DFT results

[LDA] Pd4Ta3V in I4mm, no. 107 (remark: doubtful: it includes the strain energy of another functional's geometry): formation energy referenced to the P4/nmm phases of TaPd and VPd = 19.25 meV per atom